Task: estimate the HSE06 + one-dimensional multiphonon theory result for a vacancy of O in monoclinic ZrO2 (P21/c) (on the O site with 4 Zr neighbours at a mean 2.21 Å, net spin 0 μB at charge 0 and 1 μB at charge -1) (remark: from an extrapolated curve; near or past the s-wave limit, so it only shows fast capture; such values missed their lab check badly, and real capture can be far faster).
Answer: direct nonradiative multiphonon electron capture cross section at T = 300 K, initial charge state 0 6.5e-15 cm², direct nonradiative multiphonon electron capture cross section at T = 150 K, initial charge state 0 8.1e-15 cm², direct nonradiative multiphonon electron capture cross section at T = 450 K, initial charge state 0 5.9e-15 cm², nonradiative electron capture coefficient at 300 K, direct multiphonon emission, for a center initially in charge state 0 4.3e-08 cm³/s and E_σ for electron capture near 300 K, initial charge state q = 0 -0.01 eV

Task: estimate the r2SCAN + one-dimensional multiphonon theory with HSE06 coupling result for Be_Si in 4H-carborundum (hexagonal Si site, spin moment 2 μB in charge state 0 and 1 μB in charge state -1) (remark: the spin is unsure; from an extrapolated curve; near or past the s-wave limit, so it only shows fast capture; such values missed their lab check badly, and real capture can be far faster).
Answer: direct NMP hole capture cross section, 300 K, charge state -1 1e-12 cm²

Task: estimate the r2SCAN + one-dimensional multiphonon theory with HSE06 coupling result for Cd_Ga in wurtzite gallium mononitride (spin-polarized, total moment 1 μB at charge state 0 and 0 μB at charge state -1) (remark: from an extrapolated curve; near or past the s-wave limit, so it only shows fast capture; such values missed their lab check badly, and real capture can be far faster).
Answer: direct NMP hole capture cross section, 300 K, charge state -1 3.2e-13 cm²

Q: What does DD-r2SCAN + one-dimensional multiphonon theory with HSE06 coupling give for Hg on Ge's site in diamond-cubic Ge (Fd-3m) (net spin 1 μB at charge -1 and 0 μB at charge -2) (remark: other routes probably dominate; such values missed their lab check badly, and real capture can be far faster)?
A: The direct nonradiative multiphonon electron capture cross section at T = 300 K, initial charge state -1 is 3.5e-23 cm².